Simulation summary

According to rev-vdW-DF2, Ag2N2C2SO [Pm, monoclinic] (remark: doubtful: the cell and its end members may not have kept one structure) has a ΔE_mix vs. P21/m AgNCO and P21/m AgNCS of 21.82 meV atom⁻¹. According to MVS, the (0 0 1) Hf2Ir surface [I4/mmm, tetragonal] (15.6 Å film) has an average DOS within approximately ±0.2 eV of the Fermi level of 0.657 states/eV per atom. According to PBEsol+D3(BJ)-ATM, the (0 1 0) KNa2P surface [Pmmn, orthorhombic] (9.6 Å film) has an electron affinity (EA) of 2.12 eV. At the PBEsol level, B2Al3In3Sb4As4 [C2, monoclinic] shows a ΔE_mix vs. Cmm2 BAl3Sb2As2 and Cmm2 BIn3Sb2As2 of 11.51 meV atom⁻¹. At the r²SCAN+rVV10 level, the (1 1 0) Fe5CoNi4 surface [P4/mmm, tetragonal] (5.2 Å film) shows a magnetic moment of 2.02 μB per atom. According to r²SCAN, substitutional Pt on the Au site (Pt_Au) in AuGa [Pnma, orthorhombic] (1 in 16) has a lattice constant a of 6.101 Å, a unit-cell parameter b of 3.616 Å, a length of lattice vector c of 6.371 Å, an average distance from the impurity site to the 10 nearest atoms of 2.788 Å and a ΔV/V (per-atom volumes) of -0.982 %. At the TM level, a neutral vacancy on the Cr sublattice (V_Cr) in Rb2CrH5 [P4/mmm, tetragonal] (32-atom cell) (remark: not the ground state) shows a total magnetic moment per cell of 9.932 Bohr magnetons and a largest single-site spin moment (m_max) of 3.382 Bohr magnetons. According to r²SCAN+SOC, Y2Ru4BCP2 [C2/m, monoclinic] has an average volume per atom of 14.8 Å³/atom. According to TASK, a (11-20)-oriented surface of AgCl (silver chloride) [R3m, rhombohedral] (8.4 Å film) has an E_vac − E_VBM of 6.76 eV. In experiments on AgCl (Fm-3m), the ionisation energy is 6 eV (photoemission threshold). According to r²SCAN, S substituting for O (site 4 of 7) in Na2ZrGe2O7 [P-1] (1 in 14) has a ΔE_sub of 2.56 eV. At the HLE17 level, the (0 1 0) BeZnS2 surface [Pmn21, orthorhombic] (7.2 Å film) shows a theoretical lowest direct band-gap energy E_dir of 4.154 eV. At the rMS-RPBEl level, the (111) surface of RhIn2 [Fm-3m] (3.6 Å film) (remark: doubtful) shows an average DOS within approximately ±0.2 eV of the Fermi level of 0.638 states/eV per atom.